{"formula": "FeCo2Ni2", "sg": "I4mm", "case": "(110) surface, 7.0 Å film", "xc": "PET-OMat-S (machine-learned potential)", "surface energy [J/m²]": 2.52}
{"formula": "β-MoB", "sg": "Cmcm", "xc": "HSE06 hybrid DFT", "remark": "doubtful: it includes the strain energy of another functional's geometry", "energy of formation [eV per atom]": -0.53, "experiment": "MoB (phase not stated): formation enthalpy -21 kcal/mol (298 K)"}
{"formula": "trigonal PtSnS3Te", "sg": "P3m1", "xc": "vdW-DF", "remark": "doubtful: it relaxed to a cell whose proportions differ from the given one's by over 8%", "density of states within about 0.4 eV of the Fermi level [states/eV per atom]": 0.401}
{"formula": "high-pressure clinoenstatite (magnesium metasilicate)", "sg": "C2/c", "case": "silicon-site niobium (Nb_Si), site fraction 1/8", "xc": "HSE12", "calculated widest gap near the Fermi level [eV]": 3.509, "calculated gap between filled and empty levels [eV]": 3.344, "net spin moment of the cell [μB]": 1, "largest spin moment on one atom [μB]": 0.466, "experiment": "undoped MgSiO3 (enstatite, Pbca): band gap 8.8 eV (300 K, normal-incidence specular reflectance)"}
{"formula": "RuI3", "sg": "R-3", "xc": "rVV10", "energy of formation [eV per atom]": -0.46, "experiment": "RuI3 (phase not stated): formation enthalpy -65.7 kJ/mol (298 K)"}
{"formula": "trigonal Hf3S5Te", "sg": "P31m", "case": "two-dimensional crystal, 1 monolayer", "xc": "mBEEF", "calculated band gap [eV]": 1.25}
{"formula": "rhombohedral Ir3Ta", "sg": "R-3m", "xc": "HSE06 hybrid DFT", "density of states within about 0.4 eV of the Fermi level [states/eV per atom]": 0.286}
{"formula": "AlTaO4", "sg": "P21", "xc": "HSE06 hybrid DFT", "calculated band gap [eV]": 4.51}